Calculated properties

YSc4AlN6 in Pm (shear strain of +3.6% between the [001] and [010] directions) was studied in LDA (remark: doubtful: the gap is so narrow that the bands may be crossed or inverted), where its theoretical E_gap equals 0.1 eV.

TaZrCN in P3m1 (+1.2% [1-100] uniaxial strain) was studied in PBE, where its theoretical E_gap equals 0.0 eV.

Bi7AsSe4 in P3m1 (shear strain of +1.5% between the [1-100] and [0001] directions) was studied in GFN1-xTB (tight binding), where its energy difference ΔE with respect to the unstrained lattice equals -2.510 meV atom⁻¹ and its shear stress τ equals -1.012 GPa.

Within r²SCAN, tetragonal perovskite strontium hafnium oxide is found to have a theoretical E_gap of 4.7 eV. In the lab, SrHfO3 (cubic perovskite, Pm-3m) shows a band gap of 6.1 eV.

Within PET-OMat-S (machine-learned potential), Ba8Sb4OH2 in I4/mmm (+2.4% biaxial strain parallel to (001)) is found to have an energy difference ΔE with respect to the unstrained lattice of 8.370 meV atom⁻¹ and an average of the two in-plane principal stresses (tension taken as positive) of 1.478 GPa.

Within PBEsol, SnPb3S4 in Cmmm (at 6 gigapascals) (remark: without LO-TO splitting) is found to have a highest optical phonon frequency at Γ of 267 cm⁻¹.

Within PBEsol, Cr4GaSe8 in F-43m (constrained to the Mo4GaSe8 lattice) is found to have a magnetization M of 0.8 μ_B/atom.

Within HSE06, AlCl3 in C2/m (+1.5% biaxial strain in the (001) plane, other dimensions held) is found to have a theoretical E_gap of 6.6 eV.